DFT results

Task: estimate the HSE06+D3 result for CaPb7Ti12O32 (Cm).
Answer: ΔHf -2.64 eV per atom

Task: estimate the r2SCAN result for SmTaN2 (Pnma).
Answer: ΔHf -1.55 eV per atom

Q: What does r2SCAN give for Cu2MnTe2 (No. 216)?
A: The ΔHf is -0.25 eV per atom.

Q: What does r2SCAN give for Li2NiSi (P63/mmc)?
A: The ΔHf is -0.26 eV per atom.

Task: estimate the r2SCAN result for chalcopyrite MgSiP2 (I-42d).
Answer: ΔHf -0.53 eV per atom

Q: What does r²SCAN+U+rVV10 give for Al2TeO6 (No. 136)?
A: The ΔHf is -2.49 eV per atom.

Q: What does r²SCAN+U give for hausmannite (trimanganese tetroxide)?
A: The ΔHf is -2.06 eV per atom.
Experimentally, it has a formation enthalpy of -1387.8 kJ/mol (298 K).

Task: estimate the r2SCAN result for LiSc36In18N18 (No. 187) (NSP calculation).
Answer: ΔHf -1.30 eV per atom

Q: What does r2SCAN give for Fe3Co4Ga (Im-3m)?
A: The ΔHf is -0.22 eV per atom.

Q: What does r2SCAN give for Cu2SnTeSe2 (No. 44)?
A: The ΔHf is -0.27 eV per atom.

Q: What does PBEsol give for Nd3B2N4 (Immm)?
A: The ΔHf is -1.39 eV per atom.

Task: estimate the r²SCAN+rVV10 result for Cd2Sn2Sb3P (C2).
Answer: ΔHf -0.06 eV per atom